Computed values

Task: estimate the r2SCAN meta-GGA result for Fe3Co5 [No. 69].
Answer: real part of the dielectric function at 633 nm -1.6 and imaginary permittivity ε″ at 633 nm 17

Q: What does r2SCAN meta-GGA give for Y3Cu2In [No. 123]?
A: The size of the In NMR quadrupolar coupling CQ is 151 MHz and the highest zero-field quadrupole resonance frequency of the In nuclei is 25.1 MHz.

Task: estimate the r2SCAN meta-GGA result for benavidesite (Pb4MnSb6S14).
Answer: size of the spin moment per manganese atom with spin-orbit interaction included 4.25 μ_B

Q: What does r2SCAN+rVV10 give for RbNaInCl3 [P21/m]?
A: The size of the Na NMR quadrupolar coupling CQ is 1.91 MHz, the highest zero-field quadrupole resonance frequency of the Na nuclei is 1.02 MHz, the EFG Vzz (In) is -10.4 ×10²¹ V/m², the η of the EFG at In is 0.02, the size of the In NMR quadrupolar coupling CQ is 194 MHz and the highest zero-field quadrupole resonance frequency of the In nuclei is 32.3 MHz.

Task: estimate the r2SCAN+rVV10 result for Tl3GdS3 [No. 11].
Answer: size of the spin moment per gadolinium atom with spin-orbit interaction included 6.93 μ_B

Task: estimate the r2SCAN+rVV10 result for ordered Cs0.8Rb0.2H [No. 166].
Answer: electron DOS mass mde 1.1 m_e, effective density of states for electrons at T = 300 K 3e+19 per cm³, energy separation between the two lowest conduction bands 0.30 eV, hole effective mass 0.87 m_e, density of states effective mass of holes 1.5 m_e and effective density of states in the valence band at 300 K 4.6e+19 per cm³

Task: estimate the r2SCAN meta-GGA result for Sc3RhO [I4/mcm].
Answer: EFG Vzz (Rh) 4.30 ×10²¹ V/m², η of the EFG at Rh 0.00, EFG Vzz (O) -0.22 ×10²¹ V/m², η of the EFG at O 0.00, size of the O NMR quadrupolar coupling CQ 0.139 MHz and highest zero-field quadrupole resonance frequency of the O nuclei 0.042 MHz

Q: What does r2SCAN meta-GGA give for NaInOS [Pmc21]?
A: The E_above_hull is 82 meV atom⁻¹, the E_coh is 3.73 eV atom⁻¹ and the D_calc is 3.63 g/cm³.

Q: What does HSE06 hybrid DFT give for C15H17N3O2 [No. 4]?
A: The computed smallest direct gap is 4.29 eV and the computed fundamental gap including spin–orbit effects is 4.29 eV.

Task: estimate the r2SCAN+U result for K2InMoF6 [No. 59].
Answer: E_above_hull 82 meV atom⁻¹ and D_calc 3.31 g/cm³

Q: What does r2SCAN+U give for Ba3Cu2RuO9 [C2/m]?
A: The electronic DOS at the Fermi energy is 0.38 per eV per atom.

Task: estimate the r2SCAN meta-GGA result for Rh2Sn5 [No. 15].
Answer: average volume per atom 21.5 A^3/atom